crystal & case & functional & S–Ga distance to the 2 nearest Ga neighbors [Å] & radial force constant kr between S and each of its 2 nearest Ga neighbours [eV/Å²] & 3rd to 4th shortest S–Ga interatomic distance [Å] & S–Ga bond-stretching force constant k (3rd–4th closest Ga atoms) [eV/Å²] \\
\hline
α-Ga2O3 & S incorporated on the O sublattice, zero net charge & r²SCAN & 2.16 & 12.3 & 2.26 & 8.1 \\